First-principles data

AbbA CbbC-stacked GaSe-type In2SSe bilayer, upper layer S-In-In-Se and lower layer Se-In-In-S from the bottom, sites lettered from the bottom, anions in capitals
functional: optB86b-vdW
remark: not checked against measurements
interlayer shear mode (SM) frequency for rigid layers: 16.1 cm-1
wavenumber of the rigid-layer breathing mode: 23.8 cm-1

parallel bilayer of CdI2-type ZnCl2 on GaS in AbbA BcA stacking, sites lettered from the bottom, anions in capitals, strained to a common lattice
functional: r2SCAN+rVV10
remark: not checked against measurements; rough, as the fitted sliding curve is poor
interlayer shear mode (SM) frequency for rigid layers: 16.3 cm-1

a bilayer of HfSSe (S-Hf-Se from the bottom) on HfSSe (Se-Hf-S from the bottom) in AcB CbA stacking, sites lettered from the bottom, anions in capitals
functional: rev-vdW-DF2
remark: not checked against measurements
interlayer shear mode (SM) frequency for rigid layers: 9.0 cm-1
wavenumber of the rigid-layer breathing mode: 27.9 cm-1